amorphous phase of In-Ga-Zn-O with 3:1:1 cation stoichiometry, O atom (bonded to 2 In and 1 Ga; to 2 In, 1 Ga and 1 Zn without the defect; 1.80 Å from the defect) at an O vacancy (charge +2; the missing O was bonded to 2 In and 1 Ga; nearest metals Ga at 1.8 Å, In at 2.0 Å, In at 2.5 Å, In at 3.4 Å and Zn at 3.5 Å) by r²SCAN (remark: such values missed their lab check; a learned potential made the glass; includes a lasting rearrangement of the glass) → quadrupole coupling C_Q of ¹⁷O 5.71 MHz, field-gradient asymmetry η 0.27
sublimation 1/4 Cu4(C6H14PSe2)4(s) → CuC6H14PSe2(g) (C6H14PSe2 has SMILES CC(C)P(=[Se])([Se-])C(C)C), molecular crystal, SG P21/c, 4 f.u./primitive cell by PBE0-D4//rev-vdW-DF2 (remark: the same calculation in rev-vdW-DF2 missed its lab check on differences between like compounds) → static sublimation energy (no vibrations) 218.5 kJ/mol, sublimation enthalpy at 298 K (estimated as the static energy minus 2RT) 213.5 kJ/mol